Simulation summary

| crystal | symmetry | functional | shear modulus [GPa] | elastic modulus (E) [GPa] | experimental value |
|---|---|---|---|---|---|
| monoclinic GaAuAg2F6 | No. 14 | r2SCAN+rVV10 | 15 | 41 | - |
| rock-salt CsF | No. 225 | r2SCAN meta-GGA | 11 | 28 | shear modulus = 9.61 GPa (NaCl structure, polycrystal, 298 K, Voigt-Reuss-Hill average of single-crystal constants, from single-crystal elastic constants), Young's modulus = 25.41 GPa (NaCl structure, polycrystal, 298 K, Voigt-Reuss-Hill average of single-crystal constants, from single-crystal elastic constants) |
| orthorhombic Y2RbCl7 | No. 65 | r2SCAN meta-GGA | 14 | 37 | - |
| full-Heusler TiFe2Ge | - | r2SCAN meta-GGA | 149 | 368 | - |
| rhombohedral RhNiF6 | No. 148 | r2SCAN meta-GGA | 36 | 87 | - |
| orthorhombic ZnPtPd | No. 62 | DFT (PBE) | 41.8 | 116 | - |
| cubic ZnSc6SiO2 | No. 225 | r2SCAN meta-GGA | 72 | 179 | - |
| cubic Ru7Sm | No. 225 | DFT (PBE) | 113.3 | 292 | - |